DFT results

[PBE with spin-orbit coupling, by independent particles and with the shift to r2SCAN+rVV10's gap] germanium selenide (Cmcm), gap: own, wavelength: 589, thickness: 500: independent-particle electronic dielectric constant ε∞ with SOC = 29.64
[PBE with spin-orbit coupling, by independent particles and with the shift to HSE06's gap] SnClF (Pnma), gap: HSE06, wavelength: 532, thickness: 500: independent-particle electronic dielectric constant ε∞ with SOC = 4.17